orthorhombic LaNi3B in Imma, face: (0 1 0) | DFT-r2SCAN | surface energy γ of the (010) face with its energetically favored termination 0.80 J/m^2 | work function Φ of the (010) surface (lowest-energy termination) 2.53 eV
orthorhombic La3Zn2Sn2 in Immm, face: (0 1 0) | r2SCAN+rVV10 | surface energy γ of the (010) face with its energetically favored termination 1.20 J/m^2
orthorhombic Hf3CSb in Cmcm, face: (0 1 0) | DFT-r2SCAN | surface energy γ of the (010) face with its energetically favored termination 0.75 J/m^2 | work function Φ of the (010) surface (lowest-energy termination) 4.75 eV